When Mn₆MgInC₂ in No. 225 is calculated with DFT (PBEsol), the crystal density is 7.177 g/cm^3, the average distance from each atom to its closest neighbor is 2.084 Å, the unit cell dimension a is 7.697 Å, the average distance from In to its 12 nearest neighbors is 2.721 Å and the average distance from Mg to its 12 nearest neighbors is 2.721 Å.